Simulation summary

compound & space group & system & method & remark & nearest-neighbor Nb–N distance [Å] & bond-stretching force constant k between Nb and its nearest N neighbor [eV/Å²] & 2nd to 3rd shortest Nb–N interatomic distance [Å] & Nb–N stretching force constant for the 2nd to 3rd nearest N atoms [eV/Å²] & Nb–N distance (4th nearest N atom) [Å] & bond-stretching force constant k between Nb and its 4th closest N atom [eV/Å²] \\
\hline
wurtzite gallium(III) nitride & P6₃mc & Nb-for-Ga substitution (Nb_Ga), charge state +1, 1 unpaired electron & HSE06 & from a small supercell, whose images affect the defect strongly & 1.97 & 13.6 & 2.00 & 11.4 & 2.05 & 10.4 \\